Simulation summary

When an MFM capacitor at V = 0 (film: Pca21 HfO₂ (111), both electrodes: Ru (0001)) (6 cation planes thick, hcp Ru strained to fit the film, abrupt single-domain model, polarization counted from cubic fluorite, with 1/2 N added for each outermost cation at its top interface, polarized toward the top interface, at the interface that the polarization points toward) is calculated with r2SCAN+rVV10 (remark: not checked against measurements), the area-normalised count of contacts from film hafnium to electrode ruthenium is 29.0 per nm², the smallest interatomic separation between film-side Hf and electrode-side Ru is 2.88 Å and the mean interfacial bond length between film Hf and electrode Ru is 3.42 Å.